## lone Ir adatom at an A-type step edge on the Ir(111) surface
r²SCAN+rVV10 results
closest Ir contact distance at the base of the step: 2.52 Å
Bader partial charge at the base of the step: -0.05 e
magnitude of the Hirshfeld-partitioned spin moment at the step foot: 0.29 μB